Calculated properties

hexagonal vanadium aluminum carbide (P63/mmc, hexagonal), calcium-on-aluminum substitution
functional: r2SCAN
Ca magnetic moment: 0 Bohr magnetons
defect relaxation volume: 11.6 Å3
d_min(Ca-V): 2.81 Å
d_min(Ca-Al): 2.94 Å